Computed values

Formula; Symmetry; Case; Method; Remark; Result
P adsorbed on Ti(0001); -; 1.9 P atoms per nm², energetically preferred site; rev-vdW-DF2; magnetic, but relaxed without spin; "vibrational frequency of P in the fixed host (lowest of three modes) 145 cm⁻¹; vibrational frequency of P in the fixed host (middle of three modes) 245 cm⁻¹; vibrational frequency of P in the fixed host (highest of three modes) 289 cm⁻¹"
Al(C2H5)3I(ads) → Al(C2H5)2I(ads) + C2H5(ads) on Al-terminated ZrAl3-type ZrAl3(110); -; -; optB88-vdW//rev-vdW-DF2; "the same calculation in rev-vdW-DF2 missed its lab check; an earlier saddle may be higher; a reactant or product has no intact minimum"; activation barrier from the adsorbed reactant 0.41 eV
β-Si3N4(0001) slab terminated by 6.0 NH2 and 6.0 NH per square nanometer of surface; -; "surface N atom (bonded to H and Si, and to Sb of the adsorbate; accepting an H bond from N, donating an H bond to N; level with the adsorbate-free surface's top heavy atom) beside the adsorbed product of the step N-H* + Sb(NMe2)3 → N-Sb(NMe2)2* + HNMe2, adsorbed at an areal density of 0.67/nm²"; HSE06 ΔSCF on r2SCAN+rVV10 geometries; "its lab check passed, but had no case like this; the product may have lower forms; less sure, as electrons probably drifted into a level that the hole pulls down"; "core-level N 1s binding energy (from the vacuum level of the adsorbate-free surface, calibrated to one measured line) 401.06 eV; core-level N 1s binding-energy shift (relative to the substrate's own line) 0.62 eV"
amorphous Ga-Zn oxide (Ga:Zn = 5:1); -; "O atom (bonded to 3 Ga; 3.03 Å from the defect) at an O vacancy (charge 0; the missing O was bonded to 3 Ga; nearest metals Ga at 1.5 Å, Ga at 1.6 Å, Ga at 2.2 Å, Ga at 3.1 Å and Zn at 3.5 Å)"; r2SCAN; "not checked against measurements; a learned potential made the glass; with the core hole its sign may differ"; "initial-state O 1s binding-energy shift (relative to its element's mean in the defect-free film) -0.39 eV; initial-state O 1s binding-energy shift (relative to the same atom without the defect) -0.28 eV"
GaP; No. 216; Si on P's site at the Ga core of the perfect 60° dislocation, Burgers vector 1/2⟨110⟩, line along ⟨110⟩, glide plane (111), core structure: glide set, with a 5/7 ring and a single period, one defect per 15.4 Å of line; r2SCAN; "this method missed its lab check in Si; includes the potential of a charged line, which depends on the cell"; "binding energy to the dislocation (positive if they attract, Fermi level 0.22 eV above the valence band) 0.74 eV; binding energy to the dislocation (positive if they attract, Fermi level 1.11 eV above the valence band) 0.74 eV"
MoSi2; No. 139; silicon vacancy (V_Si); PBEsol + transition-state theory with r2SCAN vibrations; the same calculation in r2SCAN missed its lab check on diffusion in compounds; log10 of the defect's own diffusion coefficient in cm²/s at 300 °C (along c) -11.9
a-InZnO (In:Zn = 1:5); -; Zn atom (bonded to 4 O at 1.92 to 2.09 Å), defect-free quenched configuration #3; HSE06 on r2SCAN geometries; "such values missed their lab check; a learned potential made the glass"; quadrupole coupling C_Q of ⁶⁷Zn -21.8 MHz
(001)-oriented polar orthorhombic Hf0.5Zr0.5O2 (space group Pca2_1) between short-circuited (110)-oriented tungsten electrodes; -; film 8 cation planes thick, ordered alloying, bcc W at the film's in-plane lattice constant, sharp monodomain, cubic fluorite reference for P, Ta monolayer substituting the top electrode's film-side first plane, polarization pointing from the bottom interface toward the top; PBEsol on r2SCAN+rVV10 geometries; the same calculation in HSE06 missed its lab check; "electron barrier (interface that the polarization points away from) 1.25 eV; electron barrier (interface that the polarization points toward) 1.20 eV; hole barrier (interface that the polarization points away from) 2.79 eV; hole barrier (interface that the polarization points toward) 2.84 eV"
aqueous-phase Si-N cleavage by HF + HCl in Si(NH2)F2-N(SiH3)2 (SiN cluster model); -; 3 more waters included explicitly, 1 mol dm⁻³ etchant with its components already associated, proceeds associatively; PBE0-D3(BJ)/SMD//B3LYP-D4; this method missed its lab check; "Gibbs energy of the fourth intermediate relative to the separated reactants (adduct, 25 °C) -62.7 kJ/mol; Gibbs energy of the product complex relative to the separated reactants (25 °C) -79.7 kJ/mol"
Pt; No. 225; step-edge kink (close-packed B step with triangular microfacets) on the (111) facet, derived from the unreconstructed high-index (13 15 7) face with one kink every 9.7 Å and 8.0 Å wide terraces; r2SCAN+rVV10 on rescaled PBEsol geometries; "this method missed its lab check; not converged with the slab's thickness or the k-mesh"; "kink formation energy 310 meV; mean distance between thermal kinks (estimated at 25 °C for independent kinks) 24000 nm; mean distance between thermal kinks (estimated at 200 °C for independent kinks) 270 nm; mean distance between thermal kinks (estimated at 400 °C for independent kinks) 29 nm"
Y/H co-substituted polar orthorhombic ZrO2, Y at 6.25% of the cation sublattice and H at 3.12% of the anion sublattice; -; no applied stress, random alloy modelled by one Zr30Y2O62H2 SQS, single-domain, axis convention: 1 the longest axis, 3 parallel to P on the fluorite-referenced branch; PBEsol; not checked against measurements; "piezoelectric constant d33 -2.5 pm/V; piezoelectric constant d31 -1.7 pm/V; piezoelectric constant d32 -3.1 pm/V; piezoelectric constant d15 -2.5 pm/V; piezoelectric constant d24 9.2 pm/V; piezoelectric constant d33,f of a clamped film (along c) -4.11 pm/V"
bare bixbyite In2O3(111); -; "Cl atom (in Cl2HSi; bonded to Si; Cl-Si 2.11 Å) of reacted SiHCl3 (split into Cl2HSi (on O) and Cl (on In)), coverage 0.56 per nm²"; r2SCAN ΔSCF on r2SCAN+rVV10 geometries; "its lab check passed, but had no case like this; other products may be lower"; core-level Cl 2p3/2 binding energy (from the vacuum level of the adsorbate-free surface, calibrated to one measured line) 205.77 eV
beta-Ga2O3; -; fluorine-iron pair (F_O–Fe_Ga), ground-state configuration in each charge state; HSE06; "the pair may not be bound; the supercell may bias an open shell's anisotropy; not checked against measurements"; "lowest principal value of the elastic dipole (positive if it expands the crystal) (charge +2, Fermi level at the valence band top) -2.6 eV; middle principal value of the elastic dipole (positive if it expands the crystal) (charge +2, Fermi level at the valence band top) 1.1 eV; highest principal value of the elastic dipole (positive if it expands the crystal) (charge +2, Fermi level at the valence band top) 6.6 eV"
cubic BAs; F-43m; K on B's site; HSE06; not converged with the cell's size; zero phonon line (hole capture at charge -1) 0.94 eV
ZrSiO4; No. 141; fluorine-fluorine pair (F_O–F_O), charge +1, spin 1/2, about C2 symmetry, nucleus: O with 1 Si at 1.63 Å and 2 Zr at 2.13 to 2.26 Å, 4.35 Å from the atom with the most spin, mean of 2 alike; r2SCAN on HSE06 geometries; this charge is never the stable one; "quadrupole coupling eQVzz/h of ¹⁷O -2.56 MHz; net spin on the atom (in its Voronoi cell) 0.001 electrons"
O2 adsorbed on Ir(211) with an O precoverage of 9.1 nm⁻²; -; slab cell with a surface area of 1.09 nm²; r2SCAN+rVV10//rev-vdW-DF2; "the same calculation in rev-vdW-DF2 missed its lab check on clean surfaces; the layer rearranges into a higher form than its reference, and a lower one may exist; the layer has a lower arrangement that the search missed; the search may have missed a lower arrangement of the layer"; adsorption energy (negative if bound) -1.21 eV
Nb(N(CH3)2)5 + Si2H6 → Nb(N(CH3)2)4(SiH3) + SiH3N(CH3)2 (silylation, gas phase); -; -; transition-state theory with Eckart tunneling on ωB97M-V//ωB97X-D3(BJ); not checked against measurements; "log10 of the reaction probability per collision (100 °C, high-pressure limit) -22.9; log10 of the reaction probability per collision (200 °C, high-pressure limit) -19.7; log10 of the reaction probability per collision (300 °C, high-pressure limit) -17.6; log10 of the reaction probability per collision (400 °C, high-pressure limit) -16.1"
hydrolytic cleavage of the indium–arsenic bond of the InAs model compound In(OH)2(H2O)-AsH2 by H2O in an aqueous medium; -; 1 further explicit water, in pure water, hydrolysis; LC-ωPBE-D3(BJ)/SMD//B3LYP-D4; "this method missed its lab check; a structure keeps a stray imaginary mode; includes the metal's uptake of water; the metal may hold too few waters"; Gibbs energy of the product complex relative to the separated reactants (25 °C) 48.5 kJ/mol
V at the (10-12)[1-210] symmetric tilt grain boundary in hcp Ru; -; substituting for Ru 3.4 Å from the boundary plane, one solute atom per 0.69 nm²; r2SCAN; this method missed its lab check; segregation energy from a substitutional site in bulk Ru (negative if bound) -0.08 eV
the reaction Rh(acac)(cod)* → Rh(cyclo[CH2CH2CHCHCH2CHCHCH])(acac)* + H* on Rh(111) precovered with 23.5 B per nm²; -; 1.57 nm² cell, acac: acetylacetonate, cod: 1,5-cyclooctadiene; rev-vdW-DF2; "this method missed its lab check on clean surfaces' barriers; the layer has a lower arrangement that the search missed; the surface itself rearranges; the search may have missed a lower arrangement of the layer; it binds differently on the clean surface"; energy of the transition state less that on the clean surface, both relative to the gas 1.11 eV
aqueous cleavage of the Si-O bond of SiF-O at a corner of the prism Si6O9, on the edge between its two triangles, whose other corners bear H (a cluster model of SiO2) by HF2⁻; -; with 3 extra explicit water molecules and 1 M etchant, via an associative route; PBE0-D3(BJ)/SMD//B3LYP-D4; "this method missed its lab check; the change with temperature is unreliable"; log10 of the Eyring rate per bond in s⁻¹ (80 °C, 1 mol/L of etchant) 4.6
aqueous AlF2(H2O)-OAl(OH)2(H2O) + HF reaction (Al–O cleavage, Al2O3 cluster model); -; 3 additional explicit water molecules, 1 M etchant, pathway in which the metal first binds the incoming group; ωB97M-V/C-PCM//B3LYP-D4; "this method missed its lab check; the metal has fewer neighbors than in many solids, so may react far more easily than its film; the metal may hold too few waters; ωB97M-V's barriers on metals are below measured ones; forms with a further bridge, which can be much lower, were left out"; "Gibbs energy barrier at 25 °C (largest rise from the reactants or any minimum reached first) 34.0 kJ/mol; log10 of the Eyring rate per bond in s⁻¹ (25 °C, 1 mol/L of etchant) 6.8"
alpha-Al2O3; -; carbon-yttrium pair (C_O–Y_Al), charge 0, spin 1, about C1 symmetry, nucleus: Al with 5 O at 1.84 to 2.02 Å and 1 C at 2.10 Å, 2.1 Å from the atom with the most spin; r2SCAN on HSE06 geometries; -; "quadrupole coupling eQVzz/h of ²⁷Al -3.99 MHz; net spin on the atom (in its Voronoi cell) 0.053 electrons"
c-BN; -; cobalt substitutional on boron (Co_B), charge state 0, 2 unpaired spins, defect concentration 1e20 cm⁻³; PBEsol (partly with r2SCAN force constants) + T-matrix and Boltzmann transport; "the same calculation in r2SCAN missed its lab check; leaves out scattering by the defect's spin or reorientation; rough, as its electronic state depends on the k-points; the force constants are rough; sensitive to a small gap between the defect's levels"; "lattice thermal conductivity at 300 K (with only the defect's mass change) 384 W/(m K); lattice thermal conductivity at 300 K (with only the defect's force-constant change) 399 W/(m K)"
bare GaN(10-10) surface; -; "C atom (in C6O5W; bonded to O and W, and to N of the surface) of reacted W(CO)6 (split into C6O5W (on Ga and N) and O (on Ga)), adsorbed at an areal density of 1.01/nm²"; r2SCAN ΔSCF on r2SCAN+rVV10 geometries; "its lab check passed, but had no case like this; other products may be lower; less sure, as electrons probably drifted into a level that the hole pulls down"; core-level C 1s binding energy (from the vacuum level of the adsorbate-free surface, calibrated to one measured line) 291.55 eV
Pt(111)/w-Al0.67Sc0.33N(0001)/Pt(111) capacitor in short circuit; -; 8 cation planes thick, ordered alloy with zigzag chains of the rarer cation, fcc Pt strained to fit the film, abrupt single-domain model, with Al in place of the metal of the electrode's first plane at its top interface, polarized toward the top interface, planes counted from the interface that the polarization points away from; r2SCAN+rVV10; "not checked against measurements; an electrode reconstructed"; "density of states at the Fermi level in cation plane 1 0.021 per eV per cation; density of states at the Fermi level in cation plane 2 0.0030 per eV per cation; density of states at the Fermi level in cation plane 3 0.00033 per eV per cation; density of states at the Fermi level in cation plane 4 6.6e-05 per eV per cation; density of states at the Fermi level in cation plane 5 0.00011 per eV per cation; density of states at the Fermi level in cation plane 6 0.00049 per eV per cation"
polar Pca2₁ phase of Hf0.75Zr0.25O2 with 6.25 cat.% Ge; -; fully relaxed at zero stress, one Hf23Zr7Ge2O64 special quasirandom structure, uniform switching path that exchanges the polar and spacer layers; r2SCAN+rVV10; "this method missed its lab check; another path to the same state is lower; real films switch at far lower fields"; "intrinsic coercive field from the path's steepest slope (forward) 10.2 MV/cm; intrinsic coercive field from the path's steepest slope (backward) 10.7 MV/cm"
surface reaction CH* → C* + H* over the Al-terminated (100) plane of NiAl; -; -; harmonic transition-state theory on r2SCAN+rVV10//rev-vdW-DF2; the same calculation in rev-vdW-DF2 missed its lab check on barriers; "log10 of the forward rate constant in s⁻¹ (200 °C) -1.2; log10 of the forward rate constant in s⁻¹ (300 °C) 1.3; log10 of the forward rate constant in s⁻¹ (400 °C) 3.1; log10 of the backward rate constant in s⁻¹ (300 °C, per site at unit coverages) -1.4"
In in place of one Si atom 2.6 Å below the Si/Ti-terminated Ti5Si3(0001) surface; -; -; rev-vdW-DF2; this method missed its lab check on pure metals; substitution energy (In taken from gaseous InH3 minus 3/2 H2, Si returned to solid Si) 0.06 eV
BPSG dielectric containing three boron and two phosphorus atoms per 14 silicon atoms (represented by Si28B6P4O75); -; reaction P-O + HBr → P-Br + H-O of one molecule with one P-O bond, single representative site, bond length 1.56 Å, bond angle 138° at the leaving O, nearest neighbors 4 O for the attacked P and 1 P and 1 Si for the leaving O; PBE0-D3(BJ) on r2SCAN+rVV10 geometries; "not checked against measurements; the glass is a bond-switching model"; energy of the molecule beside the bond before it reacts (relative to the free gas and the empty glass) -0.53 eV
antipolar Pbca-Hf0.5Zr0.5O2 with 6.25% of the host cations replaced by barium and 3.12% of the oxygen sites left vacant to compensate; -; film constrained in plane to the (111) net of the polar phase, biaxially strained by -2%, own lowest-energy orientation, alloy modeled by one Hf15Zr15Ba2O62 SQS; LDA; not checked against measurements; "shortest edge of the pseudocubic cell 4.936 Å; middle edge of the pseudocubic cell 5.051 Å; longest edge of the pseudocubic cell 5.207 Å"
4H-SiC; -; carbon-oxygen pair (C_i–O_i), 4H polytype, charge -2, C1 symmetry, local vibrational mode: the 4th highest of 4 found about its light atoms, in a phonon gap; r2SCAN; -; share of the mode's kinetic energy (on a Si 1.74 Å from the defect's C) 0.03